First-principles data

Formula  Case  Method  Remark  Result
a-InZnO (In:Zn = 2:1)  In atom (bonded to 5 O at 2.08 to 2.29 Å), defect-free quenched configuration #7  HSE06 on r²SCAN geometries  such values missed their lab check, which had only other elements; a learned potential made the glass  ¹¹⁵In NMR quadrupolar coupling parameter C_Q -147 MHz
amorphous InGaZnO_x (In/Ga/Zn molar ratio 4/1/1)  In atom (bonded to 6 O at 2.08 to 2.39 Å), defect-free quenched configuration #5  HSE06 on r²SCAN geometries  such values missed their lab check, which had only other elements; a learned potential made the glass  ¹¹⁵In NMR quadrupolar coupling parameter C_Q 193 MHz
amorphous InGaZnO_x (In/Ga/Zn molar ratio 2/1/1)  In atom (with a share of the trapped electrons; neighbours O at 2.13, 2.18, 2.23 and 2.28 Å; H at 2.10 Å; nearest metal In at 3.02 Å; 1.98 Å from the defect) at an O vacancy holding one H (charge -1; as H on metal; the missing O was bonded to 2 In and 1 Ga; nearest metals In at 2.0 Å, In at 2.1 Å, Ga at 2.1 Å, Zn at 2.7 Å and Zn at 3.2 Å)  r2SCAN  such values missed their lab check, which had only other elements; a learned potential made the glass; it may ionize in a larger cell; metals trap two of the electrons, and in HSE06 such forms are almost never as stable as charge +1  ¹¹⁵In NMR quadrupolar coupling parameter C_Q 198 MHz; quadrupolar asymmetry parameter ηQ 0.24
amorphous InGaZnO_x (In/Ga/Zn molar ratio 3/1/1)  In atom (bonded to 6 O; 2.91 Å from the defect) (the lower in coupling of 2 such) at interstitial H (charge +1; as a hydroxyl; nearest metals Ga at 2.4 Å, In at 2.6 Å, Ga at 2.6 Å, In at 2.9 Å and In at 2.9 Å)  LAK on r²SCAN geometries  such values missed their lab check, which had only other elements; a learned potential made the glass  ¹¹⁵In NMR quadrupolar coupling parameter C_Q -279 MHz